With r²SCAN, we obtain for a (11-20) slab of MgCdSSe in P3m1 (8.3 Å slab) a surface energy of 0.46 J/m^2.

With PBEsol, we obtain for intermetallic RuCoNiAl in I-4m2 an atomic volume of 11.9 Å3/atom.

With r2SCAN+SOC, we obtain for ScZr8 in I4/mmm a near-Fermi-level density of states (DOS, window half-width ≈ 0.2 eV) of 1.480 states/eV per atom.

With r²SCAN, we obtain for a sheet of WSTe a VBM depth below vacuum of 5.12 eV.

Calculations on InGaAsP in P1 with r2SCANh yield an atomic volume of 25.3 Å3/atom.

Calculations on a (11-20) slab of intermetallic BaIrNiCu in R3m (4.2 Å slab) with HSE06 yield a near-Fermi-level density of states (DOS, window half-width ≈ 0.2 eV) of 0.285 states/eV per atom, a spin polarization P close to the Fermi level of -5.74 % and a largest atomic spin magnetic moment of 0.932 μ_B.

Calculations on a (110) slab of intermetallic Sc5Pd4Zn in P4/mmm (9.2 Å slab) with BEEF-vdW yield a workfunction of 3.75 eV.

With mBEEF, we obtain for a (100) slab of PbClI in P4/nmm (11.8 Å slab) a VBM depth below vacuum of 7.08 eV.